{"compound": "Sr2Mg4Zn3Ga", "space_group": "#115", "method": "r2SCAN", "unscreened plasma energy of free electrons [eV]": 4.90, "least unscreened plasma energy over polarisations [eV]": 3.33, "lowest plasmon [eV]": 10.65, "plasmonic quality −ε1/ε2 at 633 nm": 1.5, "sunlight absorbed by an opaque piece [%]": 26, "daylight through a 10 nm film [%]": 41}
{"compound": "Y3In11", "space_group": "#71", "method": "r2SCAN", "unscreened plasma energy of free electrons [eV]": 4.21, "least unscreened plasma energy over polarisations [eV]": 3.97, "lowest plasmon [eV]": 11.58, "plasmonic quality −ε1/ε2 at 633 nm": 0.45, "sunlight absorbed by an opaque piece [%]": 29, "daylight through a 10 nm film [%]": 15}
{"compound": "Y2Zn5Si", "space_group": "Cmcm", "method": "r2SCAN", "unscreened plasma energy of free electrons [eV]": 3.39, "least unscreened plasma energy over polarisations [eV]": 2.26, "lowest plasmon [eV]": 13.86, "plasmonic quality −ε1/ε2 at 633 nm": 0.09, "sunlight absorbed by an opaque piece [%]": 43, "daylight through a 10 nm film [%]": 26}
{"compound": "ordered Ta0.5Nb0.5VNi", "space_group": "#38", "method": "r2SCAN", "unscreened plasma energy of free electrons [eV]": 2.09, "least unscreened plasma energy over polarisations [eV]": 1.84, "lowest plasmon [eV]": 9.79, "plasmonic quality −ε1/ε2 at 633 nm": 0.09, "sunlight absorbed by an opaque piece [%]": 36, "daylight through a 10 nm film [%]": 15}
{"compound": "Ag4Se2S", "space_group": "C2/m", "method": "r2SCAN", "unscreened plasma energy of free electrons [eV]": 1.54, "least unscreened plasma energy over polarisations [eV]": 0.89, "lowest plasmon [eV]": 12.36, "sunlight absorbed by an opaque piece [%]": 68, "daylight through a 10 nm film [%]": 44, "width of hyperbolic range [eV]": 0.00}
{"compound": "CaAg2BiSb", "space_group": "#129", "method": "r2SCAN+rVV10", "unscreened plasma energy of free electrons [eV]": 4.46, "least unscreened plasma energy over polarisations [eV]": 1.06, "lowest plasmon [eV]": 11.86, "sunlight absorbed by an opaque piece [%]": 47, "daylight through a 10 nm film [%]": 26, "width of hyperbolic range [eV]": 0.60}
{"compound": "V2Ni6Cu", "space_group": "#136", "method": "r2SCAN", "unscreened plasma energy of free electrons [eV]": 2.48, "least unscreened plasma energy over polarisations [eV]": 2.36, "lowest plasmon [eV]": 12.78, "sunlight absorbed by an opaque piece [%]": 34, "daylight through a 10 nm film [%]": 9, "width of hyperbolic range [eV]": 0.00}
{"compound": "Ti8CuC4", "space_group": "#12", "method": "r2SCAN", "unscreened plasma energy of free electrons [eV]": 2.28, "least unscreened plasma energy over polarisations [eV]": 1.83, "lowest plasmon [eV]": 15.47, "sunlight absorbed by an opaque piece [%]": 48, "daylight through a 10 nm film [%]": 36, "width of hyperbolic range [eV]": 0.00}
{"compound": "WAlGe", "space_group": "#107", "method": "r2SCAN", "unscreened plasma energy of free electrons [eV]": 3.74, "least unscreened plasma energy over polarisations [eV]": 2.78, "lowest plasmon [eV]": 20.26, "interband onset [eV]": 0.49, "sunlight absorbed by an opaque piece [%]": 53, "daylight through a 10 nm film [%]": 35}
{"compound": "Y2Pd3Ga4", "space_group": "Cmce", "method": "r2SCAN", "unscreened plasma energy of free electrons [eV]": 3.23, "least unscreened plasma energy over polarisations [eV]": 2.82, "lowest plasmon [eV]": 13.71, "plasmonic quality −ε1/ε2 at 633 nm": 0.69, "sunlight absorbed by an opaque piece [%]": 35, "daylight through a 10 nm film [%]": 35}
{"compound": "ScNi2IrB", "space_group": "#123", "method": "r2SCAN", "unscreened plasma energy of free electrons [eV]": 3.78, "lowest plasmon [eV]": 15.42, "sunlight absorbed by an opaque piece [%]": 48, "daylight through a 10 nm film [%]": 23, "width of hyperbolic range [eV]": 0.00, "mean interband ε2 from 800 to 2500 nm": 24}
{"compound": "Ag2MgGaTe4", "space_group": "#82", "method": "r2SCAN+rVV10", "unscreened plasma energy of free electrons [eV]": 2.37, "lowest plasmon [eV]": 13.74, "sunlight absorbed by an opaque piece [%]": 74, "daylight through a 10 nm film [%]": 71, "width of hyperbolic range [eV]": 0.00, "mean interband ε2 from 800 to 2500 nm": 5.1}